r2SCAN meta-GGA run on monoclinic HfO₂, hydrogen interstitial paired with aluminum on the hafnium site, N↑ − N↓ equivalent to 1 μB at q = +1 and 0 μB at q = 0 (remark: the same atoms are lower as another defect; one charge would lose its carrier to a band; such energies were too low in their lab check) finished: classical (Franck-Condon) emission energy for radiative electron capture at charge +1 = 3.72 eV
r2SCAN meta-GGA run on α-quartz SiO₂, oxygen self-interstitial, spin state with total moment 1 μB for defect charge -1 and 0 μB for defect charge -2, metastable form of the defect at charge -1 (remark: such energies were too low in their lab check) finished: classical (Franck-Condon) emission energy for radiative electron capture at charge -1 = 0.83 eV, vertical optical ionization energy, electron to the conduction band, initial charge state -2 = 4.67 eV, vertical emission energy for recombination of a valence band hole with the defect in charge state -2 = 1.94 eV, vertical absorption energy for exciting a valence band electron to the defect at charge -1 = 5.78 eV
r2SCAN meta-GGA run on wurtzite GaN (P6₃mc, #186), boron on the gallium site, N↑ − N↓ equivalent to 1 μB at q = +1 and 0 μB at q = 0 (remark: one charge would lose its carrier to a band; such energies were too low in their lab check) finished: classical (Franck-Condon) emission energy for radiative electron capture at charge +1 = 1.54 eV, vertical absorption energy for exciting a valence band electron to the defect at charge +1 = 0.83 eV